Calculated properties

Q: What does r²SCAN give for MnCo5Ga2 [I4/mmm, No. 139] (+1% equibiaxial strain in (110))?
A: The magnetization M is 1.30 μB per atom.